Computed values

We ran r2SCAN on the copper gold silicide Cu$_{2}$Au$_{2}$Si [Fmm2, No. 42] and found that its DOS at E$_{F}$ is 0.14 per eV per atom.
We ran r2SCAN on the Sc-Ag-Ga compound Sc$_{4}$Ag$_{3}$Ga [R$\bar{3}$m, No. 166] and found that its nearest-neighbour Sc–Ag distance is 2.92 Å and its nearest-neighbour Sc–Ga distance is 2.92 Å.
We ran HSE06 on RbSnPS$_{4}$ [P2$_{1}$/m, No. 11] and found that its calculated bandgap energy is 2.4 eV.
When K$_{3}$LiAs$_{2}$O$_{7}$ [C222$_{1}$, No. 20] is calculated with r2SCAN with spin–orbit coupling, the magnitude of the valence-band spin splitting is 4 meV and the conduction-band spin splitting is 0.00 meV.
When the Hf-Ni-Ga compound Hf$_{2}$Ni$_{2}$Ga [P4/mbm, No. 127] is calculated with r2SCAN, the worst-axis resistivity scaling figure of merit ρ$_{0}$ × λ is 29.0 ×10⁻¹⁶ Ω m².
We ran r2SCAN on Y5Ru2Bi [I4/mcm] and found that its unscreened plasma frequency is 2.40 eV, its RMS Fermi velocity is 2.52 ×10⁵ m/s, its ρ$_{0λ}$ product is 23.5 ×10⁻¹⁶ Ω m², its lowest free-carrier plasma energy is 2.29 eV, its largest intraband plasma frequency is 2.60 eV and its resistivity–mean free path product along the best axis is 18.7 ×10⁻¹⁶ Ω m².
We ran r2SCAN on Y$_{4}$CPSe$_{2}$ [P2/m, No. 10] and found that its Y 4d PDOS at E$_{F}$ (states/eV/Y atom) is 0.38, its C 2p PDOS at E$_{F}$ (states/eV/C atom) is 0.071, its P 3p PDOS at E$_{F}$ (states/eV/P atom) is 0.054 and its Se 4p PDOS at E$_{F}$ (states/eV/Se atom) is 0.056.
When CaCuGe3 [P2/m] is calculated with r2SCAN, the formation energy is -0.3 eV per atom.